First-principles data

1. single Ag adatom at a triangular-microfacet step edge (B step) on the (111) face of Pt: transition-state theory on r2SCAN+rVV10 with PBEsol's prefactor (remark: this method missed its lab check on barriers; the slab's magnetism may be an artefact) rate constant k(25 °C) per path for hops along the step's lower edge 6.4e+06 s⁻¹, rate constant k(100 °C) per path for hops along the step's lower edge 7.8e+07 s⁻¹, rate constant k(250 °C) per path for hops along the step's lower edge 1.3e+09 s⁻¹, rate constant k(400 °C) per path for hops along the step's lower edge 6.5e+09 s⁻¹